Calculated properties

Formula, Symmetry, Theory, Remark, Mixing energy relative to NbNi2Si2 and NbCo2Si2 in the I4/mmm structure [meV/atom]
Nb2Co3NiSi4 (niobium cobalt nickel silicide), C222, vdW-DF-C09, doubtful: it includes the strain energy of another functional's geometry, 8.106